According to PW91, RhRu (R-3m, rhombohedral) (remark: doubtful: it includes the strain energy of another functional's geometry) has an E_form of 0.07 eV/atom.
At the DFT-PBE level, C40 TaSi2 (P6_222, hexagonal) shows an E_form of -0.48 eV/atom. Experimentally, it has a formation enthalpy of -28 kcal/mol (C40).
At the PBE+D3(BJ) level, a 2D sheet of InCuTe2 (P-4m2, tetragonal) (1L) shows an E_form of 0.08 eV/atom.
According to DFT-PBEsol, In5AlGa6As3Sb9 (Cm, monoclinic) has an E_form of -0.13 eV/atom.
At the DFT-PBE level, Al3P2As (Imm2) shows an E_form of -0.58 eV/atom.
According to DFT-PBE, Ta2O5 (Pbam) (remark: doubtful: it includes the strain energy of another functional's geometry) has an E_form of -2.76 eV/atom. Measurements on Ta2O5 (phase not stated) find a formation enthalpy of -489 kcal/mol (298 K).
At the r2SCAN+D3(BJ)-ATM level, NbMoReS6 (Cm) shows an E_form of -1.07 eV/atom.
At the PBE+D3(BJ) level, a 2D sheet of WTaSe4 (C2/m, monoclinic) (1L) shows an E_form of -0.54 eV/atom.
According to DFT-r2SCAN, VInO3 (Pnma, orthorhombic) (remark: doubtful: it includes the strain energy of another functional's geometry) has an E_form of -2.17 eV/atom.
According to PET-OMat-S (machine-learned potential), a 2D sheet of ZrBaTe6 (Amm2, orthorhombic) (1L) (remark: doubtful: it includes the strain energy of another functional's geometry) has an E_form of -0.68 eV/atom.
At the DFT-PBE level, ordered Zr0.5Ti0.5Si (Pmn2_1, orthorhombic) (remark: doubtful: it includes the strain energy of another functional's geometry) shows an E_form of -0.83 eV/atom.
According to r2SCAN+D3(BJ), ordered W0.75Mo0.25STe (Pm, monoclinic) has an E_form of -0.52 eV/atom.
According to DFT-PBE, ordered Ga0.375Al0.625Sb0.25As0.75 (Cm, monoclinic) has an E_form of -0.35 eV/atom.
According to DFT-r2SCAN, a sheet of HfSn3S6Se2 has an E_form of -0.74 eV/atom.
At the DFT-PBEsol level, cassiterite (SnO2) shows an E_form of -1.78 eV/atom. Experimentally, SnO2 (P42/mnm) has a formation enthalpy of -577.6 kJ/mol (tetragonal, 298.15 K).
At the MACE-MPA-0+D3(BJ) (machine-learned potential) level, a sheet of Mo3SSe3Te2 (Cm) (1 layer) shows an E_form of -0.49 eV/atom.